Crystal	Space group	Case	Method	Remark	Result
near-interfacial V_O in a stack of nitrided SiO2 on the polar basal planes of 4H-SiC	-	0.4 Å into the amorphous SiO2 from interface 1, the Si face, (0001), of 4H-SiC against nitrided SiO2, total charge 0, reaction: Si-Si + HCl → Si-Cl + H-Si	r2SCAN+rVV10	one path at one site in one model; may include a change elsewhere in the stack; not checked against measurements	formation energy of the initial state from the neutral site and gas-phase HCl -0.13 eV; relative energy of the transition state (zero: separated neutral site and HCl gas molecule) 0.59 eV; formation energy of the final state from the neutral site and gas-phase HCl -1.19 eV
clean RuAl(110) surface	-	ordered monolayer of the carboxylic acid C19H38O2 (R-COOH → RCOO* + ½ H2, R = octadecyl), coverage 5.32 molecules nm⁻², 2 per surface cell	rev-vdW-DF2	this kind of calculation missed its lab check; r2SCAN+rVV10's magnetism here may be an artefact; such tilts were far too large	average inclination of the tails to the substrate normal 27 °
gaseous Fe(OH)(Me-amd)	-	name: (N,N'-dimethylacetamidinato)(hydroxo)iron	G0W0@ωB97X-D3(BJ)//ωB97X-D3(BJ)	not checked against measurements	vertical ionization energy from occupied level 19 (counted from the HOMO, degenerate levels as one) 13.9 eV; vertical ionization energy from occupied level 20 (counted from the HOMO, degenerate levels as one) 14.1 eV; vertical ionization energy from occupied level 21 (counted from the HOMO, degenerate levels as one) 14.1 eV; vertical ionization energy from occupied level 22 (counted from the HOMO, degenerate levels as one) 14.5 eV; vertical ionization energy from occupied level 23 (counted from the HOMO, degenerate levels as one) 14.8 eV; vertical ionization energy from occupied level 24 (counted from the HOMO, degenerate levels as one) 15.2 eV
single Zr adatom on uncoated TaC(100)	-	-	rev-vdW-DF2	the same calculation in r2SCAN+rVV10 missed its lab check on barriers	E_d (hopping, easiest direction) 0.112 eV
corundum (alumina)	-	tantalum interstitial, charge -1, spin 1, about C1 symmetry, nucleus: Al with 3 O at 1.78 to 1.90 Å, 2.61 Å from the atom with the most spin	PBEsol on HSE06 geometries	this charge is never the stable one; the ground state is unsure	e²qQ/h of ²⁷Al -11.5 MHz; site spin magnetisation (Voronoi-cell integration) 0.099 electrons
HfF4(100) facet	-	reaction Hf* + 4 F* + H2O(g) → Hf vacancy + HfF3(OH)(g) + HF(g) at a top Hf atom (originally bonded to 6 F), in-plane supercell area: 1.52 nm2	ωB97M-V//r2SCAN+rVV10	r2SCAN+rVV10 missed its lab check on which materials etch	energy of the overall reaction per atom removed 4.13 eV
beta-Si3N4 (0001) surface, 6.0 NH2/nm² + 6.0 NH/nm²	-	reaction N-SiH2(NHtBu)* + NH2 → N-SiH(NH2)(NHtBu)* + H (ligand's substitution by a radical; following N-H* + SiH2(NHtBu)2 → N-SiH2(NHtBu)* + tBuNH2; the grafted Si is bonded to one NH of the surface), 1.50 nm² simulation cell	ωB97M-V//r2SCAN+rVV10	not checked against measurements	reaction energy ΔE, separated reactants → separated products -0.82 eV
W(CH3)6* splitting into W(CH3)5* and CH3* on the (112) facet of tetragonal WSi2, Si-terminated, with 7.2 H per nm² preadsorbed	-	periodic surface cell of 1.24 square nanometres	harmonic transition-state theory on r2SCAN+rVV10//rev-vdW-DF2	the same calculation in rev-vdW-DF2 missed its lab check on clean surfaces' barriers; any barrier to entering the layer is left out; may be too fast, as any rise to the separated fragments isn't counted	log10 of the unblocked reaction probability per gas-surface encounter at 300 °C (no blocking by the layer) -5.7
unpassivated Cu(111) surface	-	reaction F* + SiF3* → SiF4 (ligand's removal by a reducing agent's fragment; following SiF4 → SiF3* + F*; the grafted Si is bonded to two Cu of the surface), 0.88 nm² simulation cell	RPBE//r2SCAN+rVV10	not checked against measurements	activation energy barrier (E_a) 0.33 eV; activation energy of the reverse reaction starting from the adsorbed products 0.23 eV
gaseous Ru(dmpd)	-	name: (2,4-dimethylpentadienyl)ruthenium	G0W0@ωB97X-D3(BJ)//ωB97X-D3(BJ)	not checked against measurements	vertical ionization energy from occupied level 19 (counted from the HOMO, degenerate levels as one) 16.9 eV; vertical ionization energy from occupied level 20 (counted from the HOMO, degenerate levels as one) 18.5 eV; vertical ionization energy from occupied level 21 (counted from the HOMO, degenerate levels as one) 21.6 eV; vertical ionization energy from occupied level 22 (counted from the HOMO, degenerate levels as one) 22.3 eV; vertical ionization energy from occupied level 23 (counted from the HOMO, degenerate levels as one) 24.4 eV; vertical ionization energy from occupied level 24 (counted from the HOMO, degenerate levels as one) 25.7 eV
polar orthorhombic (Pca21) ZrO2 with Lu on 6.25% of the cation sites and compensating vacancies on 1.56% of the O sites	-	clamped to the polar phase's (001) plane at -2% biaxial strain, in its own lowest orientation, one quasi-random Zr30Lu2O63 cell	r²SCAN	not checked against measurements	short lattice constant of the pseudocubic cell 4.981 Å; b_pc (a_pc ≤ b_pc ≤ c_pc) 5.183 Å; longest pseudocubic axis 5.313 Å
antimonselite (antimony selenide)	-	argon interstitial	r2SCAN+rVV10 with HSE06 band edges	the carriers may be the host's own; a lower state may be missing; the guest may have taken a host atom's site	trap level E_t − E_v (0/2+) 0.43 eV; trap depth E_c − E_t (0/2+) 0.98 eV
an extra B atom in amorphous Ti38B25N37	-	relaxed from the largest voids, mean over sites	PBEsol on r2SCAN geometries	the same calculation in r2SCAN missed its lab check; a learned potential made the glass; single hops understate the barrier to diffusion	minimum migration energy for one hop 1.11 eV; solution energy at the saddle point of the lowest-barrier hop, relative to bulk B 1.24 eV
non-crystalline Ta3N5	-	reaction Ta-N + CH3OH → Ta-OCH3 + H-N of one molecule with one Ta-N bond, for a single typical 2.09 Å bond, target Ta 5-fold coordinated by N, leaving N 4-fold by Ta at 97°, 99° and 148° to the bond	rev-vdW-DF2 on r2SCAN+rVV10 geometries	the same calculation in r2SCAN+rVV10 missed its lab check on reaction energies; a learned potential made the glass; other bonds change too; the search is unsure in glasses with a metal; the molecule splits at another bond first; the attacked bond doesn't fully break	E(product) − E(empty glass) − E(free molecule) 2.54 eV
surface reaction Al(CH3)3Cl* → Al(CH3)2Cl* + CH3* on η2 CuAl(001) (Al/Cu termination, b < c < a setting)	-	-	optB88-vdW//rev-vdW-DF2	this method puts whole depositions too far uphill	reaction energy relative to isolated adsorbed species, without coadsorbate interactions -0.67 eV
4H-silicon carbide	-	carbon–carbon defect pair (C(i)–C(i)), lowest-energy configuration for each charge state	DD-r2SCAN	not checked against measurements	relaxation volume ΔV_rel of the 0 charge state 21.6 Å^3; slope of the defect formation energy versus biaxial strain in the (001) plane (tensile positive) for charge state 0 -805 meV/%; strain derivative of the defect formation energy for uniaxial stress along [100] (tensile strain positive), charge state 0, minimum over defect orientations -466 meV/%; maximum ∂E_form/∂ε over orientations, uniaxial tension along [100] with lateral relaxation, charge state 0 -30 meV/%
α-cristobalite SiO2(101) slab bearing 4.9 single silanols (≡Si-OH) per square nanometer of surface	-	band of the Si-O stretch of OH bonded to Hf and Si (one mode per cell) at the reacting site before the step O-HfCl3* + MeNH2 → O-HfCl2(NHMe)* + HCl (earlier: HfCl4 binds at O-H and loses Cl as HCl), slab model with a cell area of 1.6 nm²	PBEsol	-	average length of the bonds undergoing the stretching vibration 1.685 Å
H2O2 adsorbed on Rh(111) precovered with hexafluoroacetylacetonate at 1.3 per nm²	-	1.57 nm² cell, hfac: hexafluoroacetylacetonate	rev-vdW-DF2	an adsorbed state may be short-lived	nearest surface Rh distance from adsorbate O 2.13 Å; length of the longest O-H bond within the adsorbed species 1.02 Å; d_O–O of the adsorbed species 1.49 Å
tetragonal ordered AlSb0.5As0.5	P-4m2, No. 115	ruthenium interstitial, ordered alloy	r2SCAN+rVV10 with HSE06 band edges	a lower state may be missing; spin-orbit coupling matters here, and is left out; less sure for a partly filled d or f shell; a charge may not be stable	trap level E_t − E_v (+/2+) 0.29 eV; trap depth E_c − E_t (+/2+) 1.05 eV
Pt(111)/amorphous HfO2/Pt(111) stack	-	Hf atom (bonded to 6 O at 2.04 to 2.50 Å and 1 N at 2.22 Å; bonded to the added N; 3.0 Å into the amorphous HfO2 from the electrode's outer plane) at interstitial N (0.9 Å outside the electrode's outer plane) in a stack	LAK ΔSCF on r2SCAN geometries	atoms' shifts narrowly missed their lab check; one small model of the interface; the stack has a lower, rebuilt form; the oxide's binding energies are probably too high	Fermi-referenced Hf 4f binding energy of the solid minus the vacuum-referenced value for HfF4 gas -9.45 eV
reaction SiF* → F* + Si* on Si-terminated NbSi2(10-12) precovered with 13.7 Si per nm²	-	periodic surface cell of 1.53 square nanometres	optB88-vdW//rev-vdW-DF2	the same calculation in rev-vdW-DF2 missed its lab check on clean surfaces' barriers; the layer has a lower arrangement that the search missed; the surface itself rearranges	change in apparent activation energy relative to the clean surface, both measured from the gas phase -0.19 eV
SiH3CH3* → SiH2CH3* + H* step on Si-terminated TaSi2(10-12) at a CH3 precoverage of 7.9 nm⁻²	-	periodic surface cell of 1.53 square nanometres	optB88-vdW//rev-vdW-DF2	not checked against measurements; the surface itself rearranges; the layer rearranges into a lower form than its reference; an adsorbed state may be short-lived; the layer rearranges into a higher form than its reference, and a lower one may exist; the layer has a lower arrangement that the search missed	reaction energy relative to isolated adsorbed species, without coadsorbate interactions -0.46 eV
rutile (titanium dioxide)	-	substitutional indium impurity at the titanium site	r2SCAN with HSE06 band edges	the host's gap is unsure; the carriers probably lie mostly on the host's atoms; this method missed its lab check	trap level E_t − E_v (-/+) 0.24 eV; trap depth E_c − E_t (-/+) 3.13 eV
H/Si(001)-(2×1) (fully covered apart from the reacting sites)	-	band of the C-Si stretch of SiH3 bonded to C (mixed with the symmetric Si-C stretch of C bonded to four Si; one mode per cell) at the reacting site after the step Si2H6(g) → SiH3* + SiH3* (at the two atoms of one dimer (bare Si and bare C)), slab model with a cell area of 2.4 nm²	r2SCAN+rVV10	the product may have lower forms	average length of the bonds undergoing the stretching vibration 1.880 Å; Cartesian IFC between the bonded atoms in the bond direction 12.8 eV/Å²; band composition (share of the assigned motion) 75 %
HI adsorbed on Ru(0001) precovered with 2.9 CH2CHCH2 per nm²	-	1.02 nm² cell	optB88-vdW//rev-vdW-DF2	the same calculation in rev-vdW-DF2 missed its lab check on clean surfaces; an adsorbed state may be short-lived	change in adsorbate binding energy from the clean surface (positive = weakened, negative = strengthened) 0.07 eV
OH⁻-mediated Ge–Si bond scission in the SiGe model cluster Ge(SiH3)(OH)2-SiH3 in water	-	associative path, 1 extra explicit water, 1 M etchant	ωB97M-V/C-PCM//B3LYP-D4	this method missed its lab check; the change with temperature is unreliable; with so few waters the barrier may be far off; ωB97M-V's barriers for Ge and SiGe are far above those from measured etch rates	log10(k_Eyring/s⁻¹) per bond at 80 °C with 1 mol/L etchant 5.2
ScAl	Pm-3m	Pd on Sc's site	RPBE on r2SCAN geometries	not checked against measurements; may not be converged with the cell's size	dissolution energy of Pd with elemental bulk Pd and Sc as reference states -0.57 eV
cleavage of the Si–N bond in the silicon nitride model cluster Si(NH2)(OH)2-NH2 by aqueous OH⁻ in the presence of N(CH3)4⁺	-	associative mechanism, 3 additional explicit waters, preformed etchant complex at 1 mol/L	ωB97M-V/SMD//B3LYP-D4	this method missed its lab check	electronic energy of the reactant complex relative to the isolated reactants -74.8 kJ/mol; ΔE_el(separated reactants → TS1, Si–O formation + H transfer) -13.9 kJ/mol; electronic energy change from the separated reactants to the first intermediate (adduct) -63.7 kJ/mol; electronic energy of the second transition state (hydrogen transfer) with respect to the isolated reactants -36.5 kJ/mol; electronic energy of the addition intermediate Int2 relative to the separated-reactant asymptote -76.5 kJ/mol; electronic energy of INT3 (adduct) relative to the separated reactants -76.1 kJ/mol
reaction Si(CH3)(CHCH2)* → SiCH3* + CH2CH* on Al/Cu-terminated θ-CuAl2(101)	-	-	rev-vdW-DF2	the surface itself rearranges	length of the breaking C-Si bond in the transition state 2.53 Å; ν_imag of the transition state (magnitude, slab frozen) 86 cm^-1; net atomic Bader charges summed over the adsorbate in the transition state -1.73 e; zero-point energy contribution to the forward activation barrier -0.04 eV
polar orthorhombic (Pca21) Hf0.5Zr0.5O2 with Al on 12.5% of the cation sites and Mo on 6.25% of the cation sites	-	stress-free, one quasi-random Hf13Zr13Al4Mo2O64 cell, uniform polarization reversal with oxygen crossing the cation planes, through Pbcm	r2SCAN+rVV10	not checked against measurements	activation barrier for ferroelectric switching 161.2 meV per formula unit; energy offset of the reversed-polarization state from the starting state, without dopant migration 3.3 meV per formula unit; spontaneous polarisation along c, taken as half the switched charge 82.8 μC/cm2
tetragonal tantalum phosphide	I4_1md, No. 109	free-standing (001) slab, 1.14 nm thick,, asymmetric slab of 8 atomic layers, ordered N adlayer (9 atoms/nm²) on the Ta-terminated top surface	PBEsol on rescaled r2SCAN geometries	this method missed its lab check on elements' work functions	WF (avg. of top and bottom faces) 6.19 eV
H in-diffusion at Si-terminated ZrSi2(021)	-	axes c < a < b, the most weakly bound atom of an adsorbed layer of 9.8 H atoms/nm² (6 per cell), with the others left on the surface, from its most stable site up to 2.58 Å deep to that 2.58 to 5.16 Å deep, no tunneling	r2SCAN+rVV10 + harmonic transition-state theory on rescaled rev-vdW-DF2 geometries and vibrations	not checked against measurements	decimal logarithm of the rate constant k in reciprocal seconds at 200 °C 9.2; decimal logarithm of the rate constant k in reciprocal seconds at 300 °C 9.9; decimal logarithm of the rate constant k in reciprocal seconds at 400 °C 10.4